Calculated properties

| Formula | Symmetry | Case | Theory | Remark | Result |
|---|---|---|---|---|---|
| YClBr2 | C2/m, No. 12 | biaxially strained by +2.25% in the (001) plane | HSE06+D3 | - | cell parameter a 7.317 angstrom; b 12.32 angstrom; unit-cell edge length c 6.907 angstrom; calculated density 3.223 g/cc; mean nearest-neighbor separation 2.729 angstrom; distance from yttrium to the closest atom in its first coordination shell 2.650 angstrom |
| Mg2PbSnS4 | P2/m, No. 10 | - | PET-MAD-S 1.6 (machine-learned potential) | - | lowest optical phonon frequency at Γ (imaginary shown as negative) 32.38 cm⁻¹ |
| WVN | P2/m, No. 10 | - | mBEEF | - | density of states within about 0.2 eV of the Fermi energy 0.507 states/eV per atom |
| BaLaZn2Si2 | P-3m1, No. 164 | biaxially strained by -1% in the (0001) plane | HSE06 hybrid DFT | - | lowest optical phonon frequency at Γ (imaginary shown as negative) 73.70 cm⁻¹ |
| CdZn5S4Te2 | Cm, No. 8 | - | DFT (PBEsol) | without LO-TO splitting | maximum zone-center phonon frequency (no LO-TO splitting) 312 cm⁻¹ |
| NH4At | Imm2, No. 44 | biaxially strained by -1% in the (001) plane | r2SCAN meta-GGA | without LO-TO splitting | maximum zone-center phonon frequency (no LO-TO splitting) 3410 cm⁻¹ |
| Ba3PdO4 | I4/mmm | - | GW (G₀W₀@r²SCAN) | - | calculated E_g 3.29 eV |
| Ga4NAs2Sb | I-42m, No. 121 | - | DFT (PBEsol) | - | calculated E_g 0.24 eV |
| YWN3 | R3c, No. 161 | -1% uniaxial deformation along [11-20] | TPSS | - | calculated E_g 1.60 eV |
| Sr2IrBiO6 | P-1, No. 2 | - | DFT (PBEsol) | not the ground state | bulk modulus B 129 GPa |
| TiZrSeTe3 | P3m1, No. 156 | - | rVV10 | without LO-TO splitting | maximum zone-center phonon frequency (no LO-TO splitting) 245 cm⁻¹ |
| K2NbSbO6 | Fm-3m, No. 225 | - | PET-OMAD-S (machine-learned potential) | - | volume 12.6 Å3/atom |
| SiCl3 | R-3 | at 4 GPa | r²SCAN+D3(BJ) | - | volume 23.0 Å3/atom |
| AgCu3 | Cmmm | - | HSE06 hybrid DFT | doubtful: it includes the strain energy of another functional's geometry | formation energy from the elements 0.09 eV atom⁻¹ |
| Rb2TiCl2I4 | C2/m, No. 12 | - | DFT (PBEsol) | - | lowest optical phonon frequency at Γ (imaginary shown as negative) 15.09 cm⁻¹ |
| Ti3WAu2 | P4/mmm, No. 123 | - | DFT (PBEsol) | - | elastic stiffness constant C13 148.3 GPa; elastic stiffness constant C33 191.5 GPa; elastic stiffness constant C44 64.69 GPa; direction-averaged ω_p 4.320 eV; intraband plasma frequency ω_p (E ∥ ab) 4.612 eV; c-axis unscreened plasma energy 3.668 eV |